Calculated properties

* trigonal CN₃Nb₂V₂ in No. 156, (112̄0)-oriented surface, film thickness 7.2 Å: r2SCAN+D3(BJ) (remark: doubtful) calculated electronic band gap 0.00 eV
* CsRbBr2F2 in Cmcm: RS-DDH calculated electronic band gap 5.60 eV
* orthorhombic AsO₂ in No. 62, atomically thin sheet, N = 2 layers: HSEsol calculated electronic band gap 5.31 eV
* triclinic AgAu₃C₄N₄S₄ in No. 1: HSE06 hybrid DFT calculated electronic band gap 3.96 eV
* orthorhombic intermetallic LaNiAu₂ in No. 63: HISS calculated electronic band gap 0.00 eV
* trigonal ordered Sn₀.₅Si₀.₅BiTe₃ in No. 157: revPBE0 calculated electronic band gap 1.51 eV
* tetragonal intermetallic IrGaAl₄ in No. 141, (010)-oriented surface, film thickness 10.5 Å: HSE06 hybrid DFT calculated electronic band gap 0.00 eV
* PtPd3Au2 in P4/mmm, (101) surface, 13.6 Å film: r2SCAN+SOC calculated electronic band gap 0.00 eV
* rhombohedral rubidium copper bismuth antimonide Rb₅CuBiSb in No. 160: r2SCAN0 calculated electronic band gap 1.83 eV
* tetragonal intermetallic Pu₂Ni₂Sn in No. 127, (100)-oriented surface, film thickness 7.0 Å: HSE06 hybrid DFT (remark: not the ground state) calculated electronic band gap 0.00 eV
* tetragonal magnesium gold germanide Mg₅Au₄Ge in No. 123, (101)-oriented surface, film thickness 9.5 Å: r2SCAN+SOC calculated electronic band gap 0.00 eV
* triclinic intermetallic Pd₁₃Ni₂ in No. 2: HSE06 hybrid DFT calculated electronic band gap 0.00 eV
* Cu4Al in P21/m, (001) surface, 12.7 Å film: DFT-LDA calculated electronic band gap 0.00 eV
* monoclinic scandium palladium germanide Sc₃PdGe₃ in No. 12, (001)-oriented surface, film thickness 12.3 Å: HISS calculated electronic band gap 0.00 eV
* monoclinic S₄SnTe₂Ti₂ in No. 8: HSE06+D3(BJ) calculated electronic band gap 0.00 eV
* monoclinic barium hafnium oxide Ba₂Hf₃O₈ in No. 12, (110)-oriented surface, film thickness 5.7 Å: HSE06 hybrid DFT calculated electronic band gap 4.53 eV
* trigonal potassium cadmium bismuth chloride KCdBiCl₆ in No. 149: HSE12s calculated electronic band gap 4.96 eV
* 1T-Se₂Zr: DFT-LDA calculated electronic band gap 0.20 eV; vs measured: band gap 1.1 eV (1T)
* trigonal ordered Mg₀.₂₅Cd₀.₇₅Se₀.₂₅Te₀.₇₅ in No. 156, (112̄0)-oriented surface, film thickness 4.5 Å: DFT (PBEsol) calculated electronic band gap 2.37 eV
* tetragonal intermetallic AgCu₇ in No. 139: HSE06 hybrid DFT calculated electronic band gap 0.00 eV
* hexagonal niobium cobalt phosphide NbCoP in No. 189: HSE06 hybrid DFT calculated electronic band gap 0.00 eV
* cubic intermetallic ThNiPb in No. 216, (110)-oriented surface, film thickness 11.6 Å: TM calculated electronic band gap 0.00 eV
* ZrRuSb in F-43m, (110) surface, 11.1 Å film: HISS calculated electronic band gap 0.00 eV
* hexagonal intermetallic Au₃Cu in No. 194, (101̄1)-oriented surface, film thickness 10.1 Å: HSE06 hybrid DFT calculated electronic band gap 0.00 eV; vs measured: bulk Au3Cu (ordered L1_2, Pm-3m): band gap 0 eV (metallic, no gap)
* LiAlSi2O6 in C222: evGW@r2SCAN calculated electronic band gap 9.08 eV
* La2IrGe, (100) film, about 11 Å thick (on the ordered crystal's own axes): r2SCAN meta-GGA calculated electronic band gap 0.00 eV
* tetragonal titanium antimonide Ti₅Sb₃ in No. 140, (101)-oriented surface, film thickness 4.8 Å: MS-B86bl calculated electronic band gap 0.00 eV
* LaAg2Si2 in I4/mmm, (100) surface, 4.3 Å film: HSEsol calculated electronic band gap 0.00 eV
* rhombohedral barium strontium copper germanide BaSrCuGe in No. 160, (112̄0)-oriented surface, film thickness 10.8 Å: DFT (PBEsol) calculated electronic band gap 0.00 eV
* orthorhombic F₂HNa in No. 58, (001)-oriented surface, film thickness 5.2 Å: SCAN+rVV10 calculated electronic band gap 7.21 eV
* monoclinic intermetallic Au₃Ag₂Sn₂ in No. 12, (001)-oriented surface, film thickness 12.7 Å: TASK calculated electronic band gap 0.00 eV
* monoclinic hafnium vanadium oxide HfVO₄ in No. 14, (001)-oriented surface, film thickness 14.6 Å: HSE06 hybrid DFT calculated electronic band gap 1.05 eV